Compound & Space group & Theory & Remark & Highest-frequency Γ mode without LO–TO splitting [1/cm] \\
\hline
NbZr2O6 & Immm, orthorhombic & SevenNet-l3i5 (machine-learned potential) & without LO-TO splitting & 576 \\